Calculated properties

the scandium tungsten carbide Sc$_{2}$WC$_{3}$ (C2/m, no. 12) was studied in r2SCAN, where its ρ$_{calc}$ equals 7.47 g cm⁻³, its signed distance to the hull of all other phases (positive above) equals 0 meV/atom, its cohesive energy of the solid equals 7.03 eV atom⁻¹ and its D(E$_{F}$) equals 0.14 per eV per atom.

Within r2SCAN, Cr2Os7C (P-6m2) is found to have a ρ$_{calc}$ of 18.88 g cm⁻³, a signed distance to the hull of all other phases (positive above) of 50 meV/atom, a cohesive energy of the solid of 7.09 eV atom⁻¹ and a D(E$_{F}$) of 0.63 per eV per atom.

the tin arsenide Sn$_{2}$As (P-3m1, no. 164) was studied in r²SCAN+rVV10, where its ρ$_{calc}$ equals 6.80 g cm⁻³, its signed distance to the hull of all other phases (positive above) equals 75 meV/atom, its cohesive energy of the solid equals 3.32 eV atom⁻¹ and its D(E$_{F}$) equals 0.46 per eV per atom.

Within HSE06, LiGa$_{7}$N$_{7}$H (P3m1, no. 156) is found to have a ρ$_{calc}$ of 5.43 g cm⁻³ and a signed distance to the hull of all other phases (positive above) of 57 meV/atom.

Within r2SCAN, Y5Ga2Pb13 (Pmm2) is found to have a ρ$_{calc}$ of 9.73 g cm⁻³, a signed distance to the hull of all other phases (positive above) of 66 meV/atom, a cohesive energy of the solid of 3.50 eV atom⁻¹ and a D(E$_{F}$) of 0.51 per eV per atom.

Within r2SCAN, the potassium niobium sulfide KNbS$_{2}$ (R3m, no. 160) is found to have a ρ$_{calc}$ of 4.05 g cm⁻³, a signed distance to the hull of all other phases (positive above) of -8 meV/atom and a cohesive energy of the solid of 4.69 eV atom⁻¹.

Within r²SCAN+rVV10, GeSe$_{2}$ (P2$_{1}$/c, no. 14) is found to have a ρ$_{calc}$ of 4.63 g cm⁻³, a signed distance to the hull of all other phases (positive above) of 10 meV/atom and a cohesive energy of the solid of 3.45 eV atom⁻¹. In the lab, GeSe2 (layered, α-GeS2 type, P21/c) shows a density of 4.39 g/cm³. In the lab, GeSe2 (phase not stated) shows a cohesive energy of 3.14 eV per atom (heats of formation).

the lithium yttrium magnesium fluoride LiYMgF$_{6}$ (P312, no. 149) was studied in r2SCAN, where its ρ$_{calc}$ equals 3.61 g cm⁻³, its signed distance to the hull of all other phases (positive above) equals 40 meV/atom and its cohesive energy of the solid equals 5.35 eV atom⁻¹.